DFT results

[r²SCAN] a-InGaZnO4, Ga atom (bonded to 4 O; 2.45 Å from the defect) at interstitial H (charge +1; as a hydroxyl; nearest metals Ga at 2.4 Å, Ga at 2.5 Å, In at 2.5 Å, In at 2.6 Å and Zn at 3.3 Å) (remark: not checked against measurements; a learned potential made the glass; without the cell's charged background, about 0.2 eV higher per unit of positive charge; with the core hole its sign may differ): Ga 1s XPS binding energy shift (initial-state approximation) referenced to the mean of all Ga sites in the defect-free film = 0.23 eV, Ga 1s BE shift (initial state only, same atom, defective minus pristine) = 0.18 eV